DFT results

TaTlO₄ (Cmc2₁, no. 36)
functional: PBE
remark: doubtful
hole mass (harmonic mean over directions): 3.603 m_e